Sr2MnUO6 (P21/c): calculated and measured properties

Density. Calculations give 6.57 g/cm³ with r2SCAN+U and 6.63 g/cm³ with DFT-r2SCAN. In the lab it is 6.6 g/cm³ (distorted perovskite, from lattice constant, X-ray).